Computed values

1. CdZn3Se2Te2 (R3m, #160), neutral Te-on-Cd antisite (Te_Cd), 32-atom cell, from the pure elements: r2SCAN defect formation energy 3.04 eV
2. SrPd4Bi2 intermetallic (I4/mcm, #140), neutral Pd-on-Bi antisite (Pd_Bi), 28-atom cell, from the pure elements: r²SCAN+D3(BJ)-ATM+SOC (remark: doubtful: it includes the strain energy of another functional's geometry) defect formation energy 0.88 eV
3. InGa3Al2P6 (Pmm2), neutral P vacancy (site 6 of 6), 24-atom cell, from the pure elements: PBEsol defect formation energy 3.35 eV
4. Zr4IrGa (P4/mcc), neutral Zr-on-Ga antisite, 24-atom cell, from the pure elements: PBEsol defect formation energy 1.98 eV
5. Cd6S2SeTe3 (P3m1, #156), neutral Se-on-Te antisite (Se_Te) (site 2 of 3), 36-atom cell, from the pure elements: PBEsol defect formation energy -0.48 eV
6. Pt2Cu3Zn3 intermetallic (Pmmm, #47), neutral Cu-on-Pt antisite (Cu_Pt), 32-atom cell, from the pure elements: r2SCAN defect formation energy 1.32 eV
7. Ga2Al2N3As (Cm), neutral Ga vacancy (site 4 of 4), 32-atom cell, from the pure elements: r²SCAN+SOC (remark: doubtful: it includes the strain energy of another functional's geometry) defect formation energy -0.08 eV
8. Cr4NiGaS8 (chromium nickel gallium sulfide) (F-43m, #216), neutral Ni-on-Cr antisite (Ni_Cr), 28-atom cell, from the pure elements: MACE-MPA-0 (machine-learned potential) defect formation energy 1.11 eV
9. MgBeSi2As4 (I-4, #82), neutral Mg-on-Be antisite (Mg_Be), 64-atom cell, from the pure elements: HSE06 (remark: doubtful: it includes the strain energy of another functional's geometry) defect formation energy -0.52 eV
10. GeSi5 (C222, #21), neutral vacancy on the Si sublattice (V_Si) (site 2 of 7), 48-atom cell, Si-rich: MS-PBEl (remark: doubtful: it includes the strain energy of another functional's geometry) defect formation energy 3.93 eV
11. SrCuTeO6 (P312), neutral Sr interstitial, 27-atom cell, from the pure elements: SevenNet-0 (machine-learned potential) defect formation energy -5.78 eV
12. Y6ScAlN8 (yttrium scandium aluminum nitride) (P2/m, #10), neutral Sc self-interstitial (Sc_i), 32-atom cell, from the pure elements: r²SCAN+D3(BJ)-ATM defect formation energy 0.59 eV
13. La2Ir3Ga intermetallic (R-3m, #166), neutral vacancy on the La sublattice (V_La), 24-atom cell, from the pure elements: HSE06 (remark: doubtful: it includes the strain energy of another functional's geometry) defect formation energy 2.55 eV
14. ScIn3Al4N8 (scandium indium aluminum nitride) (C2, #5), neutral Sc-on-In antisite (Sc_In) (site 2 of 2), 32-atom cell, from the pure elements: HSE06 defect formation energy -3.52 eV
15. Zr3RuFe2 intermetallic (P4/mmm, #123), neutral vacancy on the Zr sublattice (V_Zr) (14-fold site), 24-atom cell, from the pure elements: HSE06 (remark: doubtful: it includes the strain energy of another functional's geometry) defect formation energy 2.27 eV
16. La2InGe (lanthanum indium germanide) (Amm2, #38), neutral vacancy on the La sublattice (V_La) (next to 4 Ge and 3 In), 28-atom cell, from the pure elements: PBEsol defect formation energy 3.02 eV
17. La2NiN2 (lanthanum nickel nitride) (I4/mmm, #139), neutral vacancy on the N sublattice (V_N), 25-atom cell, from the pure elements: PBEsol defect formation energy 3.01 eV
18. CaH4SeO6 (C2/c, #15), neutral vacancy on the O sublattice (V_O) (next to 2 H), 24-atom cell, from the pure elements: r2SCAN defect formation energy 3.55 eV
19. Pd6CuIn5 intermetallic (C2/m, #12), neutral vacancy on the In sublattice (V_In) (site 2 of 3), 24-atom cell, from the pure elements: PBEsol (remark: doubtful) defect formation energy 1.78 eV
20. La3MnGaS7 (lanthanum manganese gallium sulfide) (P6_3, #173), neutral O in an interstitial position (O_i), 24-atom cell, from the pure elements: LDA (remark: not the ground state; doubtful: it includes the strain energy of another functional's geometry) defect formation energy -1.30 eV
21. Mg5CuZn4 intermetallic (P4/mmm, #123), neutral vacancy on the Cu sublattice (V_Cu), 40-atom cell, from the pure elements: PBEsol defect formation energy 0.39 eV
22. CaLa3Se4 (calcium lanthanum selenide) (Pm-3m, #221), neutral La-on-Ca antisite (La_Ca), 32-atom cell, from the pure elements: BEEF-vdW (remark: doubtful: it includes the strain energy of another functional's geometry) defect formation energy -0.09 eV
23. TiCo4Al5 intermetallic (P4/mmm, #123), neutral Ti-on-Co antisite (Ti_Co) (site 2 of 2), 40-atom cell, from the pure elements: SevenNet-l3i5 (machine-learned potential) defect formation energy 1.39 eV
24. NaBaAgSnS4 (I-4, #82), neutral vacancy on the Ba sublattice (V_Ba), 32-atom cell, from the pure elements: r2SCAN defect formation energy 6.47 eV
25. ordered Ga0.75Al0.25P (I2_12_12_1, #24), neutral vacancy on the P sublattice (V_P) (next to 4 Ga), 32-atom cell, from the pure elements: MACE-MPA-0 (machine-learned potential) defect formation energy 2.66 eV
26. SnGe7Se3Te5 (Pm), neutral Ge vacancy (site 1 of 7), 32-atom cell, from the pure elements: PBEsol defect formation energy 0.24 eV
27. MgZrAu6 intermetallic (C2/m, #12), neutral vacancy on the Au sublattice (V_Au) (next to 8 Au, 2 Mg and 2 Zr), 32-atom cell, from the pure elements: r2SCAN defect formation energy 1.05 eV
28. Au3Sb2 (gold antimonide) (P2_1/c, #14), neutral Sb-on-Au antisite (Sb_Au) (4-fold site), 30-atom cell, Sb-rich: PBEsol defect formation energy 0.33 eV
29. Sc10Ga3Sb3 (scandium gallium antimonide) (P-62m, #189), neutral Sc-on-Sb antisite (Sc_Sb), 32-atom cell, from the pure elements: r2SCAN defect formation energy 3.96 eV
30. Sc2InN (scandium indium nitride) (Cmcm, #63), neutral vacancy on the Sc sublattice (V_Sc) (4-fold site), 32-atom cell, from the pure elements: LDA (remark: doubtful: it includes the strain energy of another functional's geometry) defect formation energy 3.94 eV
31. ordered Ta0.5Nb0.5C (R3m, #160), neutral vacancy on the Nb sublattice (V_Nb), 28-atom cell, from the pure elements: r²SCAN-L (remark: doubtful: it includes the strain energy of another functional's geometry) defect formation energy 5.70 eV
32. TaMoCuAl8 intermetallic (Cm, #8), neutral vacancy on the Al sublattice (V_Al) (next to 8 Al, 1 Mo and 3 Ta), 33-atom cell, from the pure elements: r²SCAN+SOC (remark: doubtful: it includes the strain energy of another functional's geometry) defect formation energy 2.39 eV